Calculated properties

gas-phase reaction Ru(C2H5)Cp(CO)2 + SiH(OSiH3)3 → RuH(C2H5)(CO)2 + Si(OSiH3)3(cyclo[CHCHCHCHCH]), second reactant: a molecular model of a hydride; surface modeled: silica; ωB97M-V//ωB97X-D3(BJ) (remark: not checked against measurements); H(TS) − H(separated reactants) at 298 K on the singlet (S = 0) surface: 177.3 kJ/mol
SiH2I2 + Si2Cl6 → SiHI2SiCl3 + SiHCl3 (silylation, gas phase); ωB97M-V//ωB97X-D3(BJ) (remark: not checked against measurements); H(TS) − H(separated reactants) at 298 K on the singlet (S = 0) surface: 267.2 kJ/mol
reaction of MoCl3I with HI to form MoCl2I2 and HCl in the gas phase; ωB97M-V//ωB97X-D3(BJ) (remark: this method missed its lab check on activation energies; part of the path wasn't followed, so the barrier may be higher); ΔH‡ (298 K, triplet path, vs. separated reactants): 46.5 kJ/mol
reaction of Ta(CH3)3ClI with HI to form Ta(CH3)3I2 and HCl in the gas phase; r2SCAN-D4//ωB97X-D3(BJ) (remark: the same calculation in ωB97M-V missed its lab check on activation energies); H(TS) − H(separated reactants) at 298 K on the singlet (S = 0) surface: 48.9 kJ/mol
gas-phase reaction of Pt(CH3)2(CO)2 with HBr giving the oxidative-addition product PtH(CH3)2Br(CO)2; ωB97M-V//ωB97X-D3(BJ) (remark: this method missed its lab check on activation energies); H(TS) − H(separated reactants) at 298 K on the singlet (S = 0) surface: 107.4 kJ/mol
vapor-phase conversion of IrCl(CO)2 and N2O to IrOCl(CO)2 and N2 via oxygen transfer; CCSD(T)//ωB97X-D3(BJ) (remark: the same calculation in ωB97M-V missed its lab check on activation energies; part of the path wasn't followed, so the barrier may be higher; strong spin-orbit coupling is left out; a far lower saddle may exist; its basis overbinds saddles with such heavy atoms, so the barrier is probably too low); H(TS) − H(separated reactants) at 298 K on the singlet (S = 0) surface: 73.2 kJ/mol
reaction of Ti(CH3O)Br3 with CH3OH to form Ti(CH3O)2Br2 and HBr in the gas phase; r2SCAN-D4//ωB97X-D3(BJ) (remark: the same calculation in ωB97M-V missed its lab check on activation energies); H(TS) − H(separated reactants) at 298 K on the singlet (S = 0) surface: 4.2 kJ/mol
gas-phase abstraction Cu(iPr-amd) + Cl → Cu(CH3CH(CH3)NC(CH2)NCH(CH3)CH3) + HCl, iPr-amd: N,N'-diisopropylacetamidinate; ωB97M-V//ωB97X-D3(BJ) (remark: this method missed its lab check on activation energies; a lower saddle may exist); ΔH‡(298 K) relative to separated reactants on the doublet surface: -13.6 kJ/mol
AlH(CH3)2 + CH3C(O)OH → Al(CH3C(O)O)(CH3)2 + H2 (protonolysis, gas phase); CCSD(T)//ωB97X-D3(BJ) (remark: the same calculation in ωB97M-V missed its lab check on activation energies); H(TS) − H(separated reactants) at 298 K on the singlet (S = 0) surface: -111.9 kJ/mol
abstraction reaction H + Sc(N(CH3)2)3 → Sc(CH3NCH2)(N(CH3)2)2 + H2 (gas phase); PBE0-D3(BJ)//ωB97X-D3(BJ) (remark: the same calculation in ωB97M-V missed its lab check on activation energies); ΔH‡(298 K) relative to separated reactants on the doublet surface: -42.8 kJ/mol
MoBr3 + SiBrCl3 abstraction channel of the gas-phase MoBr4 + SiCl3 reaction; ωB97M-V//ωB97X-D3(BJ) (remark: this method missed its lab check on activation energies); H(TS) − H(separated reactants) at 298 K on the quartet path: -34.8 kJ/mol
formation of GeH3 and OH from GeH4 and a free O atom via gas-phase abstraction; ωB97M-V//ωB97X-D3(BJ) (remark: this method missed its lab check on activation energies); ΔH‡ (298 K, triplet path, vs. separated reactants): -2.4 kJ/mol